Computed values

When a complex of an Ag substitutional on Zn and a vacant O site in zinc oxide (ZnO) (charge 0, spin 1/2, about Cs symmetry, nucleus: Zn with 3 O at 1.93 to 1.94 Å, 2.79 Å from the atom with the most spin) is calculated with DD-PBE0 on HSE06 geometries (remark: this charge is never the stable one), the CQ(⁶⁷Zn) is 39.4 MHz and the spin-up minus spin-down electron count in the atom's Voronoi cell is 0.124 electrons.